Computed values

With r2SCAN with HSE06 band edges, we obtain for N at the O position (N_{O}) in HT-clinoenstatite MgSiO3 (site 8f at 0.15 0.47 0.88) a relaxation energy (electron capture at charge 0) of 1.37 eV.

With r2SCAN with HSE06 band edges, we obtain for F at the Se position (F_{Se}) in YScO2Se (P21/m) a relaxation energy (hole capture at charge 0) of 0.59 eV, a mean phonon energy (hole capture at charge 0) of 53 meV, a lower bound on the Huang Rhys factor (hole capture at charge 0) of 11.1, a classical barrier to nonradiative capture (hole capture at charge 0) of 1.69 eV, an emission peak if radiative (hole capture at charge 0) of 1.99 eV and an emission width at 300 K (hole capture at charge 0) of 0.47 eV.

With r2SCAN with HSE06 band edges, we obtain for the H vacancy (V_{H}) in kieserite (MgSO4·H2O) a relaxation energy (electron capture at charge 0) of 1.58 eV and a mean phonon energy (electron capture at charge 0) of 79 meV.

Calculations on S at the Cl position (S_{Cl}) in Pb2NbO2(SeO3)2Cl (P21) with r2SCAN with HSE06 band edges (remark: further charges may be stable) yield a relaxation energy (electron capture at charge 0) of 0.75 eV, a mean phonon energy (electron capture at charge 0) of 32 meV, a lower bound on the Huang Rhys factor (electron capture at charge 0) of 23.1, a classical barrier to nonradiative capture (electron capture at charge 0) of 0.60 eV, an emission peak if radiative (electron capture at charge 0) of 1.34 eV and an emission width at 300 K (electron capture at charge 0) of 0.49 eV.